| Compound | System | Method | Remark | Result |
|---|---|---|---|---|
| gaseous RhH(MeCp)(SiH3) | - | ωB97X-D3(BJ) | a species has a lower isomer | permanent dipole moment 3.45 D |
| gaseous TeCl(NiPr2) | name: chloro(diisopropylamido)tellurium | ωB97M-V without VV10//ωB97X-D3(BJ) | - | total dipole moment 3.04 D |
| gaseous Te(NH2)(NEt2) | name: amido(diethylamido)tellurium | ωB97M-V without VV10//ωB97X-D3(BJ) | - | total dipole moment 1.89 D |
| gaseous Bi2F10, the dimer of BiF5 | from the crystal with space group I4/m, 1 formula unit per primitive cell | rev-vdW-DF2 | the crystal's bond lengths may be wrong, to judge by measurements | total dipole moment 0.00 D; lowest harmonic wavenumber 54 cm⁻¹ |
| gaseous Os(CO)4Cl2 | from the crystal with space group C2/c, 2 formula units per primitive cell | rev-vdW-DF2 | - | total dipole moment 4.02 D; lowest harmonic wavenumber 65 cm⁻¹; mean Os-Cl bond length 2.422 Å; mean Os-C bond length 1.950 Å |
| gaseous Fe2(C9H20N3)2(hmds)2 (C9H20N3 has SMILES CCN(CC)C(=[N-])N(CC)CC) | from the crystal with space group P-1, 2 formula units per primitive cell | rev-vdW-DF2 | the crystal's bond lengths may be wrong, to judge by measurements | total dipole moment 0.01 D; mean Fe-N bond length 1.909 Å; mean bridged Fe-Fe distance 2.442 Å |
| an isolated pair of neutral Lu and Hg atoms | lowest electronic state found, positive if the Hg end is positive | scalar-relativistic r2SCAN | - | dipole moment at a separation of 1 Å -1.02 D; dipole moment at a separation of 1.1 Å -1.49 D; dipole moment at a separation of 1.2 Å -2.09 D; dipole moment at a separation of 1.3 Å -2.71 D; dipole moment at a separation of 1.4 Å -3.27 D; dipole moment at a separation of 1.5 Å -3.74 D |
| gaseous Cr(OAc)3 | name: tris(acetato)chromium | ωB97M-V without VV10//ωB97X-D3(BJ) | - | total dipole moment 0.17 D |
| gaseous Rh(CH2CHCH2)(SiH2Cl)Cl(CO)2 | - | ωB97X-D3(BJ) | - | permanent dipole moment 3.68 D |
| gaseous GaC9H22NO2, the monomer of Ga2(C7H16NO2)2(Me)4 (C7H16NO2 has SMILES COCCNCC(C)(C)[O-]) | from the crystal with space group P-1, 2 formula units per primitive cell, hypothetical packing copied from the Al analogue | rev-vdW-DF2 | - | total dipole moment 6.05 D |
| gaseous Sn(OH)Cl3 | - | ωB97X-D3(BJ) | - | permanent dipole moment 1.39 D |
| gaseous RuH(SH)(CO)4 | - | ωB97X-D3(BJ) | - | permanent dipole moment 2.88 D |